{"compound": "InGaZnO4 in the amorphous state", "system": "O atom (bonded to 3 In and 1 Ga; 3.16 Å from the defect) at interstitial H (charge +1; as a hydroxyl; nearest metals Ga at 2.5 Å, Ga at 2.6 Å, In at 2.6 Å, Ga at 2.9 Å and Zn at 3.1 Å)", "method": "LAK on r²SCAN geometries", "remark": "such values missed their lab check; a learned potential made the glass", "NQCC C_Q for ¹⁷O [MHz]": 3.36}